Calculated properties

crystal	symmetry	theory	result	observed
Y2Fe3RhGe4(112)	Ibam, No. 72	r2SCAN meta-GGA	surface energy 1.27 J/m²	-
cinnabar-type HgSe	-	r2SCAN+rVV10	density 8.89 g/cm³; energy above competing phases -157 meV/atom; cohesive energy 1.98 eV/atom	HgSe (F-43m): cohesive energy = 1.82 eV per atom (298 K); HgSe (tiemannite, F-43m): density = 8.239 g/cm³ (calculated from X-ray cell)
MnAl3N4(110)	Pm, No. 6	r2SCAN meta-GGA	surface energy 2.08 J/m²	-
Ag(HF)(NO3)	P2_12_12_1, No. 19	G₀W₀@r2SCAN	least direct gap by G0W0 from r2SCAN 5.21 eV; excess of the least direct gap over the band gap by G0W0 from r2SCAN 0.15 eV	-
ScSn2Bi3	P3m1, No. 156	r2SCAN+rVV10	formation energy -0.25 eV per atom	-
Ti4Mn2N(311)	Fd-3m, No. 227	r2SCAN meta-GGA	surface energy 2.18 J/m²	-
Si16C16HCl	P3m1	r2SCAN meta-GGA	density 3.10 g/cm³; energy above competing phases 17 meV/atom; cohesive energy 6.21 eV/atom	-
La2SiO4	P-1, No. 2	r2SCAN meta-GGA	magnetic moment 0.00 μB per atom	-